Compound	Symmetry	System	Functional	Remark	Result
reaction Cu(P(CH3)3)Cp(g) + 1/2 N2H4(g) → Cu(s) + CpH(g) + P(CH3)3(g) + 1/2 NHNH(g)	-	-	ωB97M(2) with measured sublimation enthalpies	the same calculation in ωB97M-V missed its lab check	ΔH(298 K) of reaction 0.86 eV
WSe2	P63/mmc	2H polytype, in shear on (10-10) along [-12-10], other stresses relaxed	r²SCAN+rVV10	-	effective elastic constant of the slowest sound wave at shear strain γ = 17.5% -0.9 GPa
solution-phase oxidation by HO2⁻ of the Si–Ge linkage in SiF3–Ge(SiH3)3 (a cluster mimicking SiGe, with water as solvent)	-	with 3 extra water molecules treated explicitly, 1 mol L⁻¹ etchant, oxidation via a multistep mechanism	PBE0-D3(BJ)/SMD//B3LYP-D4	this method missed its lab check	ΔG(separated reactants → reactant complex) at 25 °C 23.8 kJ/mol; Gibbs free energy change for forming the intermediate adduct from the separated reactants at 25 °C -54.9 kJ/mol; relative Gibbs energy of TS2 at 25 °C (forming Ge–O, breaking Si–Ge and O–O, transferring H, separated reactants = 0) -32.4 kJ/mol; relative Gibbs energy of the post-reaction complex (25 °C, separated reactants as zero) -482.3 kJ/mol
SiGe (F-43m) with V on 3.12% of the Ge sites (7.3×10²⁰ cm⁻³)	-	ordered alloy, periodic array of neutral dopants, at the undoped r2SCAN lattice, no spin-orbit coupling	LAK on r²SCAN geometries	not checked against measurements	no. of itinerant holes per dopant atom 1
w-AlN	-	defect pair of a nitrogen-site vacancy and silicon on the aluminum site, spin state with total moment 0 μB for defect charge 0 and 1 μB for defect charge -1	HSE06 hybrid DFT	-	mass-weighted structural difference ΔQ = (Σ mi ΔR_i²)^½ between charge states 0 and -1 1.54 amu^½ Å; largest shift in atomic position between the relaxed 0 and -1 charge states 0.16 Å
α-cristobalite SiO2(101) surface with 4.9 single silanol groups per nm²	-	band of the Si-O stretch of OH bonded to Si (mixed with the motion of the slab's own bonds; one mode per cell) at the reacting site before the step O-HfBr3* + H2S → O-HfBr2(SH)* + HBr (earlier: HfBr4 binds at O-H and loses Br as HBr), A_cell = 1.6 nm²	rev-vdW-DF2	not checked against measurements	infrared band strength per cell for out-of-plane polarisation 5.1 km/mol
reaction SiH3Cl* → SiH3* + Cl* on Si-terminated MnP-type RhSi(011) (axes b < a < c) precovered with 4.4 CH2CHCH2 per nm²	-	lateral cell area: 1.58 nm²	harmonic transition-state theory on r²SCAN+rVV10//rev-vdW-DF2	the same calculation in rev-vdW-DF2 missed its lab check on clean surfaces' barriers; the layer rearranges into a higher form than its reference, and a lower one may exist; the path may rise further; only an estimate, as no saddle converged	log10 of the backward rate constant in site⁻¹ s⁻¹ at 300 °C and unit coverages -2.3; log10 of the probability of reaction per impinging gas molecule at 300 °C, provided the layer does not block it -12.2
hydroxylated (-111) surface of monoclinic HfO2 (2.3 terminal OH/nm², 2.3 bridging OH/nm², 2.3 H2O/nm²)	-	O atom (in C5HF6O2; bonded to C, and to Hf of the surface) of reacted hexafluoroacetylacetone (enol) (split into C5HF6O2 (on Hf) and H (on O)), adsorbed at a surface density of 0.76 × 10¹⁴ per cm²	HSE06 ΔSCF on r²SCAN+rVV10 geometries	not checked against measurements; other products may be lower	ΔEB(O 1s) vs. O bonded to C in gas-phase Hhfac -2.00 eV
a-Ga2O3	-	O atom (bonded to 4 Ga; 2.99 Å from the defect) at interstitial H (charge +1; as a hydroxyl; nearest metals Ga at 2.3 Å, Ga at 2.6 Å, Ga at 2.7 Å, Ga at 2.7 Å and Ga at 2.9 Å)	r2SCAN meta-GGA	such values missed their lab check; a learned potential made the glass	¹⁷O quadrupolar coupling constant C_Q -2.41 MHz; quadrupolar asymmetry 0.46
Si on Ga's site with added H near the interface of Al2O3 on Al0.25Ga0.75N(0001)	-	3.4 Å into the Al0.25Ga0.75N from its (0001) gallium-face interface with Al2O3 (interface 1)	TASK	one site in one model; the passivant doesn't stay bonded at the defect; the same calculation in HSE06 missed its lab check	+2/0 trap level above the Al0.25Ga0.75N valence band edge 2.15 eV
the reaction AlH(CH3)2Cl* + Cu* → Al(CH3)2Cl* + CuH* on Al/Cu-terminated θ-CuAl2(101)	-	-	RPBE//rev-vdW-DF2	this method puts whole depositions too far uphill; a bond is so stretched that an adsorbate may be little more than its pieces	energy of reaction with all species adsorbed separately -0.01 eV
otherwise hydrogen-covered silicon (001)-(2×1) surface	-	reaction Si2Cl6(g) → Si2Cl5* + Cl* (dissociative adsorption) at neighbouring atoms of two dimers in one row (bare Si and bare Si), lateral cell area of 2.36 nm²	transition-state theory on RPBE//r²SCAN+rVV10	r2SCAN+rVV10 missed its lab check on barriers	common logarithm of the barrier-crossing frequency per free site, in s⁻¹, from the gas at 1 Torr and 400 °C -7.4; common logarithm of the barrier-crossing frequency per free site, in s⁻¹, from the gas at 1 Torr and 600 °C -5.7; common logarithm of the barrier-crossing frequency per free site, in s⁻¹, from the gas at 1 Torr and 800 °C -4.5; common logarithm of the barrier-crossing frequency per free site, in s⁻¹, from the gas at 1 Torr and 1000 °C -3.7
H-containing Si vacancy near the interface of Si3N4 on (001) Si	-	z = 3.8 Å into Si, with z = 0 at interface 1	HSE06 hybrid DFT	one site in one model; one charge is only metastable; the passivant doesn't stay bonded at the defect; includes a wider rearrangement of the stack; its rebonding leaves an atom further out short of a bond; this method missed its lab check	thermodynamic charge-state transition energy (+3/+2) from the top of the silicon valence band -0.32 eV; thermodynamic charge-state transition energy (+2/+1) from the top of the silicon valence band -0.28 eV
holmium-doped o-HfO2 (Pbcn), dopant content 6.25% of cation sites, compensating oxygen-vacancy content 1.56% of oxygen sites	-	relaxed lattice parameters and positions (zero stress), one Hf30Ho2O63 SQS, no configurational averaging	HSE06 on r²SCAN+rVV10 geometries	not checked against measurements	total energy relative to the ferroelectric orthorhombic phase (Pca21) 30.3 meV per formula unit
bare Ni(111) substrate	-	ordered monolayer of the sulfonic acid C6H6O3S (R-SO3H → RSO3* + ½ H2, R = phenyl), 4.81 molecules/nm², 2 per cell	optB88-vdW on rev-vdW-DF2 geometries	not checked against measurements; uncertain by about 0.2 μB	coating-induced spin moment change of the ferromagnetic slab 0.3 μB per molecule
amorphous oxide with a metal composition of In:Ga:Zn = 3:1:1	-	O vacancy holding two H (charge +2)	r2SCAN meta-GGA	not checked against measurements; a learned potential made the glass; without the cell's charged background, about 0.2 eV higher per unit of positive charge; with the core hole its sign may differ; some sites include a lasting rearrangement of the glass	defect-induced change in the average initial-state 1s binding energy of the same non-hydroxyl oxygen atoms within 4 Å of the defect (mean across 8 sites) 0.12 eV; O 1s core-level shift ΔEB in the initial-state approximation, averaged over O within 4 Å of the defect excluding hydroxyl groups and referenced to those atoms without the defect (lowest value among 8 sites) -0.04 eV; initial-state O 1s ⟨EB(with defect) − EB(without defect)⟩ over the same non-OH O atoms within 4 Å of the defect (maximum of 8 sites) 0.25 eV
bare RuAl(110) surface	-	ordered monolayer of the alcohol C10H5F17O (R-OH → RO* + ½ H2, R = 1H,1H,2H,2H-perfluorodecyl), 2.66 molecules/nm², 1 per cell	rev-vdW-DF2	this kind of calculation missed its lab check; r2SCAN+rVV10's magnetism here may be an artefact; such changes were mostly too negative	work function change upon coating 0.26 eV
amorphous In-Zn oxide (In:Zn = 1:5)	-	O atom (bonded to 4 Zn; 3.18 Å from the defect) at an O vacancy with one H 2.7 Å away (charge -1; as H on metal; the missing O was bonded to 4 Zn; the metals nearest to the vacant site are Zn at 1.6 Å, Zn at 1.7 Å, Zn at 1.7 Å, Zn at 2.8 Å and Zn at 3.1 Å)	r2SCAN meta-GGA	such values missed their lab check; a learned potential made the glass; metals trap two of the electrons, and in HSE06 such forms are almost never as stable as charge +1	¹⁷O quadrupolar coupling constant C_Q 3.36 MHz; quadrupolar asymmetry 0.78
reaction Rh(acac)(cod)* → Rh(cyclo[CCH2CH2CHCHCH2CH2CH])(acac)* + H* on Rh(211) precovered with 4.5 Si per nm²	-	1.78 nm² cell, acac: acetylacetonate, cod: 1,5-cyclooctadiene	optB88-vdW//rev-vdW-DF2	the same calculation in rev-vdW-DF2 missed its lab check on clean surfaces' barriers	activation barrier relative to the adsorbed reactant 0.70 eV; transition-state energy referenced to the vapour-phase reactant -2.49 eV
4H-SiC	-	molybdenum at an interstitial site, 4H polytype, charge +3, spin 3/2, about C3v symmetry, nucleus: Si with 4 C at 1.84 to 1.99 Å and 1 Mo at 2.55 Å, 2.55 Å from the atom with the most spin, mean of 3 alike	HSE06 hybrid DFT	the ground state is unsure; the isotropic part lacks core polarization	²⁹Si principal hyperfine coupling constant (smallest in magnitude) 5.00 MHz; middle principal silicon-29 HFC value by magnitude 5.08 MHz; largest-magnitude principal component of A(²⁹Si) 5.22 MHz
GaN(0001) with three F for every four top Ga atoms	-	reaction Ga* + F* + Ga(NMe2)3(g) → Ga(NMe2)* + GaF(NMe2)2(g) at a top Ga atom (originally bonded to 3 N and 3 F), A = 1.40 nm² per surface cell	RPBE//r²SCAN+rVV10	not checked against measurements; the polar slab has an unscreened field	reaction energy of ligand uptake -0.40 eV
single Fe adatom on the W(211) surface	-	-	transition-state theory on r²SCAN+rVV10 with PBEsol's prefactor	this method missed its lab check on barriers; the slab's magnetism may be an artefact; the prefactor is assumed, and may be tenfold off	site-exchange rate per path with a top-layer atom, 25 °C 5.7e-25 s⁻¹; site-exchange rate per path with a top-layer atom, 100 °C 1.4e-17 s⁻¹; site-exchange rate per path with a top-layer atom, 250 °C 3.5e-09 s⁻¹; site-exchange rate per path with a top-layer atom, 400 °C 0.00016 s⁻¹
zinc-blende GaAs	F-43m	vanadium on the gallium site, charge 0, spin 1, about Td symmetry, nucleus: V with 4 As at 2.47 Å, part of the defect and with the most spin	r²SCAN on HSE06 geometries	-	site spin magnetisation (Voronoi-cell integration) 2.144 electrons
cubic diamond (C)	-	bismuth on a lattice site, uncharged, spin magnetic moment 1 μB	DFT (PBEsol)	from a small supercell, whose images affect the defect strongly	on-site IFC of Bi (softest axis) 51.0 eV/Å²; on-site force constant of Bi along the intermediate principal axis 52.4 eV/Å²; on-site force constant of Bi along the stiffest direction 52.6 eV/Å²